Crystal; System; Functional; Remark; ΔφBn on switching P from pointing toward the electrode to pointing away from it [eV]
a shorted capacitor of polar (Pca21) Hf0.5Zr0.5O2 (001) between Ti-ended TiN(111) electrodes; 8 cation planes thick, ordered alloy, rock-salt TiN strained to fit the film, abrupt single-domain model, polarization counted from cubic fluorite, with 1 O removed for each outermost cation at its top interface, at the top electrode; RPBE on r2SCAN+rVV10 geometries; "the same calculation in r2SCAN+rVV10 missed its lab check; a band edge is near the Fermi level in r2SCAN+rVV10, so carriers may spill into the film; electrons in the film probably pin an interface's barrier; includes any change in the interface's bonding"; 0.90
a shorted capacitor of wurtzite Al0.67Sc0.33N (0001) between Mo(110) electrodes; 8 cation planes thick, ordered alloy with zigzag chains of the rarer cation, bcc Mo strained to fit the film, single domain, with Si in place of all the outermost cations at its top interface, at the bottom electrode; LDA on r2SCAN+rVV10 geometries; "the same calculation in r2SCAN+rVV10 missed its lab check; an interface reacted; includes any change in the interface's bonding"; -0.27